First-principles data

At the PBEsol on r2SCAN geometries level, a substitutional calcium impurity at the tantalum site (CaTa) in ditantalum nitride [No. 162] (rich limits set by the pure elements or spontaneous vacancies, ignoring other compounds) (remark: not checked against measurements) shows a solution energy of Ca under Ta-rich conditions, relative to bulk Ca of 1.47 eV and a solution energy of Ca under N-rich conditions, relative to bulk Ca of -0.11 eV.
According to rev-vdW-DF2 + harmonic transition-state theory, migration of the O atom deeper into ZrSi2 at its Si-terminated (021) surface (axes c < a < b, 1.6 O atoms/nm², from its most stable site on the surface to that up to 2.58 Å deep) (remark: not checked against measurements; a lower route may have been missed) has a lg(k/s⁻¹) at 200 °C of -16.1, a lg(k/s⁻¹) at 300 °C of -11.0 and a lg(k/s⁻¹) at 400 °C of -7.4.
According to rev-vdW-DF2, an ordered monolayer of the phosphonic acid C6H2F5O3P (R-PO(OH)2 → RPO3H* + ½ H2, R = pentafluorophenyl) on pristine Rh(111) (3.22 molecules per nm², 2 per cell) (remark: not checked against measurements) has an energy of reaction per attached molecule starting from the unfunctionalised substrate and the gas (negative if downhill) of -1.82 eV, a monolayer formation energy per unit area from the uncoated surface and the gas (negative if favourable) of -5.9 eV/nm² and a substrate work function before coating of 5.45 eV.
At the harmonic transition-state theory on RPBE//rev-vdW-DF2 level, CHCCHCHC* → CCHCHCC* + H*, Al/Cu-terminated η2-CuAl(001), axes b < c < a shows a 200 °C forward rate constant, log10(k/s⁻¹) of 1.6, a 300 °C forward rate constant, log10(k/s⁻¹) of 3.7, a 400 °C forward rate constant, log10(k/s⁻¹) of 5.2 and a log10 of the reverse rate constant in s⁻¹ at 300 °C, per site at unit coverages of 5.3.
According to r2SCAN+rVV10, the etch step *Zn + *SH + HF(g) + NH3(g) → *Zn-F + H2S(g) + NH3(g) (HF turning SH into H2S, with NH3 as the proton's relay) on (110) surface of zinc-blende ZnS with a H2S coverage of one per top Zn, one third of it dissociated into SH and H (1.22 nm² cell) has an equilibrium length of the newly formed Zn-F bond in the optimized product structure of 1.91 angstrom.
According to PBEsol on HSE06 geometries, the oxygen-yttrium pair (ON–YAl) in w-aluminum nitride (charge 0, spin 1/2, about C1 symmetry, nucleus: Al with 4 N at 1.85 to 1.90 Å, 5.37 Å from the atom with the most spin) (remark: this charge is never the stable one; the isotropic part lacks core polarization) has an isotropic ²⁷Al HFCC of 17.6 MHz and a ²⁷Al anisotropic hyperfine constant b (A∥ = a + 2b) of 0.55 MHz.
At the HSE06 level, an O vacancy near the Si(001)/nitrided SiO2 interface (4.0 Å into the amorphous SiO2 from interface 1, at a site bonded to 2 Si) (remark: one site in one model) shows a net spin polarization N↑ − N↓ in charge state 0 of 0.00 μ_B and a minimum silicon–silicon separation across the vacancy in the 0 charge state of 2.45 angstrom.
According to optB88-vdW//rev-vdW-DF2, dissociation of adsorbed AlH3Cl into AlH3* and Cl* on Al-terminated Ni2Al3(10-11) (remark: this method puts whole depositions too far uphill) has a reaction energy with each species adsorbed separately of -0.21 eV.
According to PBEsol on r2SCAN geometries, a substitutional silver impurity at the carbon site (AgC) in dimolybdenum carbide [No. 60] (remark: not checked against measurements) has a defect formation energy of dissolved Ag, carbon chemical potential from diamond, Ag from its bulk of 7.45 eV.
According to HSE06 ΔSCF on r2SCAN+rVV10 geometries, an O atom (in a molecule with no bond to the surface; bonded to H and C; donating an H bond to O) of intact adsorbed tBuCOOH on hydroxylated α-Al2O3(0001) slab carrying 15.3 bridging OH groups per square nanometer of surface (coverage 0.73 per nm²) (remark: not checked against measurements) has a core-level O 1s binding-energy shift (relative to O bonded to H and C in gaseous tBuCOOH) of -2.49 eV.
At the r²SCAN level, a Zn atom (bonded to 4 O; 2.66 Å from the defect) at interstitial H (charge -1; as a hydroxyl; nearest metals Zn at 2.7 Å, Ga at 2.7 Å, Ga at 2.9 Å, In at 2.9 Å and Ga at 3.2 Å) in a-In–Ga–Zn–O with cation ratio In:Ga:Zn = 1:3:2 (remark: such values missed their lab check; a learned potential made the glass; metals trap two of the electrons, and in HSE06 such forms are almost never as stable as charge +1) shows a ⁶⁷Zn quadrupolar coupling constant C_Q of -15.6 MHz and a η (EFG) of 0.87.
According to G0W0@ωB97X-D3(BJ)//ωB97X-D3(BJ), gaseous CrS3 (name: chromium trisulfide) (remark: not checked against measurements; spin-contaminated) has an IE of occupied level 7, numbered from the top with degenerate levels merged of 11.2 eV, an IE of occupied level 8, numbered from the top with degenerate levels merged of 11.4 eV, an IE of occupied level 9, numbered from the top with degenerate levels merged of 12.0 eV, an IE of occupied level 10, numbered from the top with degenerate levels merged of 12.1 eV, an IE of occupied level 11, numbered from the top with degenerate levels merged of 12.2 eV and an IE of occupied level 12, numbered from the top with degenerate levels merged of 12.2 eV.
At the r2SCAN-D4//ωB97X-D3(BJ) level, the gas-phase dissociative ionization e⁻ + Si(OMe)3(dmae) → Si(OMe)2(dmae)⁺ + OCH3 + 2 e⁻ (dmae: 2-dimethylaminoethoxo) (remark: not checked against measurements) shows a reaction threshold energy from thermochemistry at 0 K of 8.81 eV.
At the PBEsol on HSE06 geometries level, Ir on Ti's site in rutile TiO2 [P42/mnm] (charge 0, spin 1/2, about C2h symmetry, nucleus: Ti with 6 O at 1.92 to 1.99 Å, 3.59 Å from the atom with the most spin, mean of 4 alike) shows an integrated spin magnetization in the atom's Voronoi volume of 0.010 electrons.
According to G₀W₀@r2SCAN + r2SCAN relaxation energies, Ir on B's site in BN [F-43m] (remark: spin-orbit coupling matters here, and is left out; less sure for a partly filled d or f shell; an unsure finite-size correction; the host's gap may be too narrow; not converged with the cell's size; not checked against measurements) has a (2+/+) thermodynamic transition level above the valence band edge of 1.96 eV.
According to ωB97M-V//ωB97X-D3(BJ), gaseous La(NH2)(OEt)2 (name: amidodiethoxolanthanum) has a La 6s character of the excess-electron orbital in the relaxed anion of 46 %, a La 5d character of the excess-electron orbital in the relaxed anion of 15 %, a residual weight of the relaxed anion's extra-electron orbital after projecting out the occupied free-atom shells of 37 % and a root-mean-square radius of the excess electron's orbital at the optimized anion geometry of 3.4 angstrom.
According to r2SCAN+rVV10, the reaction F* + H* → HF (ligand's removal by adsorbed hydrogen; following HF → F* + H*) on W(110) clean surface (1.13 nm² cell) (remark: not checked against measurements) has an activation barrier of 1.86 eV, a reverse activation energy from the adsorbed products of 0.08 eV and an overall activation energy, largest rise from any state to a later one, with desorption included of 2.19 eV.
At the r2SCAN+rVV10 level, Hf(NEtMe)4 adsorbed on GaN(0001), with NH2 on three in four of the top Ga atoms and NH3 on the rest (coverage 0.95 per nm², intact) (remark: the slab has an unscreened polarization field) shows a deformation energy of the surface of 0.01 eV, an adsorbate distortion energy of 0.11 eV, an interaction energy between the distorted adsorbate and distorted surface of -0.96 eV and a non-local dispersion part of the adsorption energy of -0.72 eV.
According to HSE06, an O vacancy with added F near the interface of Si4O5N2 on Si(001) (1.5 Å into the amorphous Si4O5N2 from interface 1) (remark: one site in one model; shallow levels aren't counted; the passivant doesn't stay bonded at the defect) has an equilibrium charge state at E_F = E_VBM of Si of 1 e and a thermodynamically stable charge state for E_F at the Si CBM of -1 e.
According to LAK on r2SCAN geometries, an In atom (bonded to 6 O at 2.12 to 2.26 Å) in indium gallium oxide (amorphous, 1 In per 5 Ga) (defect-free, quenched sample 7) (remark: such values missed their lab check, which had only other elements; a learned potential made the glass) has a ¹¹⁵In quadrupolar coupling constant C_Q of -130 MHz.
At the PBEsol on r2SCAN geometries level, an additional platinum atom in the amorphous W4N matrix (relaxed from the largest voids, mean over sites) (remark: the same calculation in r2SCAN missed its lab check; a learned potential made the glass; some hops end in hardly any well; other atoms move most in some hops; the glass settled further at some sites; single hops understate the barrier to diffusion) shows a migration barrier of the lowest-energy single hop, relative to its starting site of 2.21 eV and a transition-state solution energy for the easiest hop, relative to bulk platinum of 1.43 eV.
At the r2SCAN+rVV10 level, AsH3 adsorbed on bare wurtzite-phase ZnO(10-10) (coverage 0.75 per nm², intact) shows a deformation energy of the surface of 0.21 eV, an adsorbate distortion energy of 0.09 eV, an interaction energy between the distorted adsorbate and distorted surface of -1.18 eV, a non-local dispersion part of the adsorption energy of -0.19 eV, a ΔZPE of adsorption of 0.07 eV and a highest harmonic wavenumber of the adsorbate of 2295 cm-1.
At the r2SCAN+rVV10//rev-vdW-DF2 level, the reaction Ta((CH3)3CN)(N(CH3)2)3(NH2)* + H* → Ta((CH3)3CN)(N(CH3)2)2(NH2)* + HN(CH3)2* on N-terminated ε-TaN(10-11) (remark: this method puts whole depositions too far uphill) shows a reaction energy with each species adsorbed separately of -1.12 eV.
At the r2SCAN on HSE06 geometries level, Cr on Zr's site in monoclinic ZrO2 [P21/c] (charge 0, spin 1, about C1 symmetry, nucleus: Zr with 7 O at 2.06 to 2.28 Å, 3.27 Å from the atom with the most spin) (remark: hardly checked against measurements for such a metal; the isotropic part lacks core polarization; in a test radical the isotropic part was over 25% off the all-electron value) shows a ⁹¹Zr anisotropic hyperfine coupling constant b (A∥ = a + 2b) of -0.54 MHz.